[r2SCAN] orthorhombic ordered InP0.4As0.6 in Imm2: density = 5.224 g/cm³, mean distance to the nearest neighbour = 2.586 Å, lattice constant a = 4.263 Å, lattice constant b = 21.31 Å, lattice constant c = 6.024 Å, mean distance from the In site to its 4 nearest neighbours = 2.610 Å
[PBEsol+DMFT] tetragonal CN3TaV3 in P4mm: largest lasting moment of a d shell in the paramagnet = 1.435 μB, largest instantaneous moment of a d shell = 2.189 μB, mass enhancement of the quasiparticles = 2.247
[r2SCAN] monoclinic GeHfSi3Ti in C2: volume = 15.5 Å³ per atom
[PBEsol] Co4MnNi3B4 in Amm2: density of states within about 0.4 eV of the Fermi level = 0.812 states/eV per atom, spin polarisation near the Fermi level = -20.32 %, highest zone-centre vibration of the computed cell = 555.9 cm⁻¹, largest spin moment on one atom = 2.293 μB, energy of mixing from CoNiB and CoMnB in the Fmmm structure = 13.51 meV/atom
[BEEF-vdW] orthorhombic PtTa4 in Fmmm: volume = 17.8 Å³ per atom
[PET-OMAD-S (machine-learned potential)] rhombohedral Hg2S2Te3Zn3 in R3m, +3% shear strain between [1-100] and [11-20]: energy relative to the unstrained cell = 1.517 meV/atom, shear stress = 0.600 GPa
[r2SCAN+D3(BJ)] rhombohedral AuIO2Sr2 in R-3m: mean electron effective mass = 0.60 electron masses
[PBEsol] TaNbW2C2 in Pm: calculated band gap = 0.00 eV
[PBEsol] AuBO2 in I-42d: elastic constant C33 = 299.5 GPa, elastic constant C44 = 53.18 GPa, Poisson's ratio (Hill average) = 0.406, longitudinal speed of sound in a polycrystal = 5.172 km/s, transverse speed of sound in a polycrystal = 2.062 km/s, elastic Debye temperature = 329.7 K
[r2SCAN] tetragonal FeNiZr4 in I422: density = 7.146 g/cm³, mean distance to the nearest neighbour = 2.718 Å, mean distance from Ni to its 10 nearest neighbours = 2.732 Å, mean distance from Fe to its 10 nearest neighbours = 2.732 Å
[r2SCAN+SOC] Zr3C2 in R-3c: density of states within about 0.2 eV of the Fermi level = 0.539 states/eV per atom
[PBEsol] Ti8Fe2ZnCd in I4/mmm, +0.75% uniaxial strain along [001] (remark: without LO-TO splitting): highest zone-center phonon frequency = 339 cm⁻¹